First-principles data

When PtNiSi2 (space group Pmc21) is calculated with PBE, the lattice constant a is 3.476 Å, the lattice constant b is 5.860 Å, the lattice constant c is 5.408 Å, the density is 9.345 g/cm³, the mean distance to the nearest neighbour is 2.338 Å and the shortest distance from Ni to its first shell of neighbours is 2.318 Å. When Ta2Mo2O11 (space group R-3m, rhombohedral) is calculated with r2SCAN+D3(BJ)-ATM, the mean electron effective mass is 0.74 electron masses. We ran rev-vdW-DF2 on Ge2SbGaTe5 (space group P3m1, trigonal) (uniaxially strained by +2.4% along [0001]) and found that its density of states within about 0.2 eV of the Fermi level is 0.335 states/eV per atom, its energy relative to the unstrained cell is 1.682 meV/atom and its uniaxial stress, positive in tension is 0.790 GPa. When anatase-type SnO2 (+1.2% (001) biaxial strain) is calculated with rigid-ion Morse (force field), the energy relative to the unstrained cell is 4.264 meV/atom and the mean in-plane stress, positive in tension is 4.243 GPa. We ran Stillinger-Weber (force field) on Cd5S2SeTe2 (space group I-4m2, tetragonal) (uniaxially strained by +2.4% along [001]) and found that its energy relative to the unstrained cell is 2.922 meV/atom and its uniaxial stress, positive in tension is 1.365 GPa. When InGa2Al2As5 (space group Cm, monoclinic) is calculated with HSE06@PBE, the computed band gap is 1.50 eV. We ran PBEsol on V2WTa2C5 (space group R-3m) and found that its density of states within about 0.2 eV of the Fermi level is 0.501 states/eV per atom. When ScBi2FeO6 (space group R3, rhombohedral) is calculated with MACE-MPA-0 (machine-learned potential), the shear modulus (Hill average) is 42.54 GPa, the Young's modulus (Hill average) is 112.6 GPa, the elastic constant C11 is 199.6 GPa, the elastic constant C12 is 107.0 GPa, the elastic constant C13 is 53.99 GPa and the elastic constant C33 is 154.6 GPa.